Calculated properties

Task: estimate the rev-vdW-DF2//r2SCAN+rVV10 result for CO on a Si(100)-(2×1) slab whose dimer atoms each carry one H (coverage 0.85 per nm², reacted: its C on 2 Si, inserted into a surface bond, and in the surface 1 Si-Si bond opened) (remark: not checked against measurements; other products may be lower).
Answer: reactive adsorption energy E$_{ads}$ vs. gas-phase adsorbate (more negative = stronger binding) -0.33 eV

Q: What does rev-vdW-DF2//r2SCAN+rVV10 give for GeCl$_{4}$ adsorbed on OH-terminated amorphous HfO$_{2}$ (6.7 OH nm⁻²) (coverage 0.84 per nm², reacted: split into GeCl3 (on O) and Cl (on Hf), 1 Ge-Cl bond opened) (remark: not checked against measurements; one small patch, and a learned potential made the glass; other products may be lower)?
A: The reactive adsorption energy E$_{ads}$ vs. gas-phase adsorbate (more negative = stronger binding) is -1.30 eV.